Computed values

W(V) in L21 VNi2Ga (1-in-8 replacement) was studied in vdW-DF2 (remark: doubtful: it includes the strain energy of another functional's geometry), where its substitution energy equals 1.04 eV. Within r2SCAN, Ge(Sb) in Th3P4-type Th3Sb4 (1-in-16 replacement) is found to have a substitution energy of 0.98 eV. In substituting for Mg in MgTi2Sn in P4/mmm (1 in 8) was studied in PET-OMAD-S (machine-learned potential), where its substitution energy equals -0.31 eV. Within rev-vdW-DF2, As(Se) (site 3 of 3) in Sb2Se3 in P2_1/m (1-in-24 replacement) (remark: doubtful: it includes the strain energy of another functional's geometry) is found to have a substitution energy of 1.40 eV. Within PBEsol, Ta(Hf) in hafnium antimonide HfSb2 in I4/mcm (1-in-8 replacement) is found to have a substitution energy of 1.10 eV. Ca(Ba) in intermetallic Ba6IrPt2 in R-3 (1-in-24 replacement) was studied in PET-OMat-S (machine-learned potential), where its substitution energy equals 0.01 eV. Within r²SCAN+rVV10, Br(Se) (site 3 of 5) in ordered Cd0.875Zn0.125Se0.625Te0.375 in P3m1 (1-in-15 replacement) is found to have a substitution energy of 0.65 eV. Within PBEsol, Sn(Cu) in iridium copper oxide Ir4Cu3O12 in Im-3 (1-in-6 replacement) is found to have a substitution energy of -1.53 eV.